compound	system	method	remark	charge state stable throughout the band gap of amorphous In3GaZn2O8 [e]
H interstitial near the amorphous HfO2/amorphous In3GaZn2O8 interface	6.3 Å into the amorphous In3GaZn2O8 from interface 1, bonded to 1 O at charge +1, bonded to 2 In at charge -1	hybrid DFT (HSE06)	one site in one model; shallow levels aren't counted	1
H interstitial near the amorphous Al2O3/amorphous In3GaZn2O8 interface	2.8 Å into the amorphous In3GaZn2O8 from interface 1, bonded to 1 O at charge +1, bonded to 1 In + 1 Zn at charge -1	DFT (r2SCAN)	one site in one model; shallow levels aren't counted; its depth differs with its charge	1